Computed values

interstitial O at the coincidence interface of IrAl(110) with Ta-terminated WC-type TaN(0001), one solute atom per 1.14 nm², with TaN strained -0.4% and -4.2% to fit a 9:16 surface-cell match at 5.9° rotation; r2SCAN meta-GGA (remark: not checked against measurements; an idealized interface, with no sites tried inside the TaN; the host has moments that may be an artifact; the conductor would break within itself first); free-surface segregation energy from an interstitial site in bulk IrAl (negative if bound), solute on the IrAl fracture surface: -3.68 eV